{"compound": "ZrGe3", "space_group": "Cmcm", "system": "(001) surface, 9.6 Å film", "method": "DFT (PBEsol)", "electron work function [eV]": 4.28}
{"compound": "BaCaAl₄Se₄Te₄", "space_group": "#21", "method": "r2SCAN+D3(BJ)", "remark": "doubtful: it includes the strain energy of another functional's geometry", "mixing energy relative to BaAl₂Se₂Te₂ and CaAl₂Se₂Te₂ in the Cccm structure [meV per atom]": 2.509}
{"compound": "Ga₂Sc₃InN₆", "space_group": "#1", "method": "PET-OMat-S (machine-learned potential)", "average volume per atom [Å³/atom]": 13.9}
{"compound": "Ru2Ni2Cu3", "space_group": "R3m", "method": "optB86b-vdW", "N(E) within ~0.4 eV of E_F [states/eV per atom]": 1.058}
{"compound": "TiSiC2", "space_group": "P-4m2", "system": "(100) surface, 14.3 Å film", "method": "DFT (r2SCAN)", "mean nearest-neighbour distance [Å]": 1.915, "slab thickness d between the centres of the outermost atoms [Å]": 12.90, "minimum distance between any two atoms [Å]": 1.806}
{"compound": "Pd₂Pt₂SiGe", "space_group": "#74", "method": "DFT (r2SCAN)", "N(E) within ~0.4 eV of E_F [states/eV per atom]": 0.203, "Voigt–Reuss–Hill shear modulus [GPa]": 30.90, "Young's modulus (Voigt–Reuss–Hill average) [GPa]": 87.61, "highest Gamma-point phonon wavenumber of the calculated cell [1/cm]": 419.1, "mixing energy relative to PdPtGe and PdPtSi in the P4/nmm structure [meV per atom]": 4.269, "Voigt-Reuss-Hill Poisson ratio ν_VRH": 0.418}
{"compound": "Ga₅Al₂N₅P₂", "space_group": "#1", "system": "neutral Ga-on-Al antisite defect (GaAl) (3-fold site), 28-atom cell, from the pure elements", "method": "r2SCAN+D3(BJ)", "remark": "doubtful: it includes the strain energy of another functional's geometry", "defect formation enthalpy ΔH_f [eV]": 1.50}
{"compound": "AuCuGa₂O₄", "space_group": "#187", "system": "Cu-site Pt (PtCu), 1 in 4", "method": "BEEF-vdW", "total spin moment per cell [Bohr magnetons]": 0.936, "highest spin magnetic moment among all atomic sites [Bohr magnetons]": 0.304}